DFT results

At the DFT (r2SCAN) level, the (110) surface of Ta5W3 (P4/mmm) shows a molecular N2 adsorption energy (DFT, r2SCAN) of -2.92 eV.
At the DFT (r2SCAN) level, Ti5WC6 (C2/m, no. 12) shows an enthalpy of formation of -0.87 eV per atom.